We ran phonons alone in r2SCAN, at 300 K on Mg2NiPdSb2 (R3m) and found that its r2SCAN electron mean free path at room temperature is 11.1 nm. We ran phonons alone in r2SCAN, at 300 K on tetragonal YBe₂Al₂ (I4/mmm, #139) and found that its r2SCAN electron mean free path at room temperature is 19.1 nm. We ran phonons alone in r2SCAN, at 300 K on hexagonal Ti₂AlB₂ (P6₃/mmc, #194) and found that its r2SCAN electron mean free path at room temperature is 12.0 nm. When cubic RhPd₃Be₄ (Im-3m, #229) is calculated with phonons alone in r2SCAN, at 300 K, the r2SCAN electron mean free path at room temperature is 36.5 nm. We ran phonons alone in r2SCAN, at 300 K on cubic Li₂YIn (Fm-3m, #225) and found that its r2SCAN electron mean free path at room temperature is 10.5 nm. We ran phonons alone in r2SCAN, at 300 K on tetragonal ScHgH (P4/nmm, #129) and found that its r2SCAN electron mean free path at room temperature is 3.7 nm. We ran phonons alone in r2SCAN, at 300 K on cubic LiMgPdPt (F-43m, #216) and found that its r2SCAN electron mean free path at room temperature is 43.3 nm. When orthorhombic YMgNiAl₃ (Cmcm, #63) is calculated with phonons alone in r2SCAN, at 300 K, the r2SCAN electron mean free path at room temperature is 14.5 nm. When orthorhombic HfReBeB (Amm2, #38) is calculated with phonons alone in r2SCAN, at 300 K, the r2SCAN electron mean free path at room temperature is 21.4 nm. We ran phonons alone in r2SCAN, at 300 K on tetragonal LiZr₃N₄ (I4/mmm, #139) and found that its r2SCAN electron mean free path at room temperature is 8.4 nm. When cubic LiMgRhAl (F-43m, #216) is calculated with phonons alone in r2SCAN, at 300 K, the r2SCAN electron mean free path at room temperature is 13.7 nm. We ran phonons alone in r2SCAN, at 300 K on Na4IrGe (P4/nmm) and found that its r2SCAN electron mean free path at room temperature is 22.0 nm. When MgNbB4 (P6/mmm) is calculated with phonons alone in r2SCAN, at 300 K, the r2SCAN electron mean free path at room temperature is 7.6 nm. When beta-Ta₂H is calculated with phonons alone in r2SCAN, at 300 K, the r2SCAN electron mean free path at room temperature is 9.1 nm. We ran phonons alone in r2SCAN, at 300 K on cubic Li₂PtSi (F-43m, #216) and found that its r2SCAN electron mean free path at room temperature is 8.6 nm. When trigonal HgPd₂Te₃ (P-3m1, #164) is calculated with phonons alone in r2SCAN, at 300 K, the r2SCAN electron mean free path at room temperature is 7.6 nm. We ran phonons alone in r2SCAN, at 300 K on NaCl-type ScAs and found that its r2SCAN electron mean free path at room temperature is 30.2 nm. When trigonal Ba₂Pt (P-3m1, #164) is calculated with phonons alone in r2SCAN, at 300 K, the r2SCAN electron mean free path at room temperature is 18.6 nm. We ran phonons alone in r2SCAN, at 300 K on cubic LiPd₂Zn (Fm-3m, #225) and found that its r2SCAN electron mean free path at room temperature is 39.4 nm. We ran phonons alone in r2SCAN, at 300 K on cubic LiRuAl₂ (Fm-3m, #225) and found that its r2SCAN electron mean free path at room temperature is 7.8 nm. We ran phonons alone in r2SCAN, at 300 K on rhombohedral CoTe₂ (R-3m, #166) and found that its r2SCAN electron mean free path at room temperature is 4.7 nm. We ran phonons alone in r2SCAN, at 300 K on tetragonal HfMoTe (P4/nmm, #129) and found that its r2SCAN electron mean free path at room temperature is 5.4 nm. When tetragonal ScRhAl₅ (P4/mmm, #123) is calculated with phonons alone in r2SCAN, at 300 K, the r2SCAN electron mean free path at room temperature is 13.2 nm. When cubic MgPd₂Sn (Fm-3m, #225) is calculated with phonons alone in r2SCAN, at 300 K, the r2SCAN electron mean free path at room temperature is 10.8 nm. When cubic Li₂PdGe (F-43m, #216) is calculated with phonons alone in r2SCAN, at 300 K, the r2SCAN electron mean free path at room temperature is 8.3 nm. When trigonal ScBe₄P₄ (P-3m1, #164) is calculated with phonons alone in r2SCAN, at 300 K, the r2SCAN electron mean free path at room temperature is 10.5 nm. When tetragonal Li₂RhH₂ (I4/mmm, #139) is calculated with phonons alone in r2SCAN, at 300 K, the r2SCAN electron mean free path at room temperature is 16.8 nm. When tetragonal CaRu₂P₂ (I4/mmm, #139) is calculated with phonons alone in r2SCAN, at 300 K, the r2SCAN electron mean free path at room temperature is 9.9 nm. When orthorhombic ScPd₃Au (Cmmm, #65) is calculated with phonons alone in r2SCAN, at 300 K, the r2SCAN electron mean free path at room temperature is 24.2 nm. When tetragonal CaW₂Al₄ (I4/mmm, #139) is calculated with phonons alone in r2SCAN, at 300 K, the r2SCAN electron mean free path at room temperature is 8.4 nm. We ran phonons alone in r2SCAN, at 300 K on cubic Li₂PdAu (Fm-3m, #225) and found that its r2SCAN electron mean free path at room temperature is 25.7 nm. We ran phonons alone in r2SCAN, at 300 K on LiIn2 (P-3m1) and found that its r2SCAN electron mean free path at room temperature is 8.6 nm.